## Ru2Pt3 [R-3m], +2.4% (0001) biaxial strain
HSE results
density of states within about 0.2 eV of the Fermi level: 0.875 states/eV per atom
energy relative to the unstrained cell: 28.72 meV/atom
mean in-plane stress, positive in tension: 12.79 GPa

## MnCo2AuN [P4/mmm]
PBEsol+DMFT results
largest lasting moment of a d shell in the paramagnet: 3.537 μB
largest instantaneous moment of a d shell: 3.705 μB